rhombohedral perovskite TiBaO3
functional: PET-MAD-S 1.6 (machine-learned potential)
E − E(P4mm): -3.55 meV atom⁻¹

cubic perovskite NbKO3
functional: MACE-MPA-0+D3(BJ) (machine-learned potential)
E − E(P4mm): 6.06 meV atom⁻¹

ordered Mg0.5Zn0.5O (space group R-3m)
functional: MACE-MPA-0 (machine-learned potential)
E − E(P4mm): 0.79 meV atom⁻¹

BiScO3 (space group Pm-3m)
functional: DFT (PBE)
remark: doubtful: it includes the strain energy of another functional's geometry
E − E(P4mm): 199.0 meV atom⁻¹

cubic TiPbO3 (space group Pm-3m), input space group Pmmm, No. 47
functional: revPBE
remark: doubtful: it includes the strain energy of another functional's geometry
E − E(P4mm): 36.96 meV atom⁻¹

Ru2BiNaO6 (space group Cmm2)
functional: WC
remark: doubtful: it includes the strain energy of another functional's geometry
E − E(P4mm): -5.10 meV atom⁻¹

TiSnBa2O6 (space group P4mm), relaxed from Pm
functional: rigid-ion Morse (force field)
E − E(P4mm): 0.00 meV atom⁻¹

TiSrO3 (space group Amm2)
functional: PET-OMAD-S (machine-learned potential)
E − E(P4mm): -0.20 meV atom⁻¹

InCuO2 (space group Pna21)
functional: PW91
remark: doubtful: it includes the strain energy of another functional's geometry
E − E(P4mm): -222.1 meV atom⁻¹

BiAgO2 (space group P21/m)
functional: SevenNet-l3i5+D3(BJ) (machine-learned potential)
E − E(P4mm): -169.5 meV atom⁻¹

SnZrPb2O6 (space group R3m)
functional: SCAN
remark: doubtful: it includes the strain energy of another functional's geometry
E − E(P4mm): -17.86 meV atom⁻¹

Sr2PbTiO6 (space group I4/m)
functional: DFT (PBEsol)
E − E(P4mm): -45.27 meV atom⁻¹